crystal	space group	case	theory	result
Al2NP	R3m	under biaxial strain of -2.4% in the (0001) plane	r2SCAN+D3(BJ)	lattice constant a 3.360 Å; lattice constant c 17.49 Å; density 2.883 g/cm³; mean distance to the nearest neighbour 2.003 Å; shortest distance from P to its first shell of neighbours 2.219 Å; longest distance from P to its first shell of neighbours 2.324 Å
MgY3O	Pm-3m	-	r²SCAN	lattice constant a 4.835 Å; density 4.511 g/cm³; mean distance to the nearest neighbour 2.618 Å
ordered Si0.5Ge0.125Sn0.375	Pmm2	-	r²SCAN	lattice constant a 4.170 Å; lattice constant b 8.249 Å; lattice constant c 5.930 Å; density 4.405 g/cm³; mean distance to the nearest neighbour 2.489 Å; shortest distance from Si to its first shell of neighbours 2.423 Å
Ca2AsPS6	R3	under biaxial strain of +1% in the (0001) plane	HSE06+D3	lattice constant a 6.633 Å; lattice constant c 20.07 Å; density 2.465 g/cm³; mean distance to the nearest neighbour 2.242 Å; shortest distance from Ca to its first shell of neighbours 2.847 Å; longest distance from Ca to its first shell of neighbours 2.916 Å